Within rev-vdW-DF2, C6Cr23 [Fm-3m] is found to have a lattice parameter a of 10.495 Å. As measured, it has a = 10.66 Å (face-centred cubic).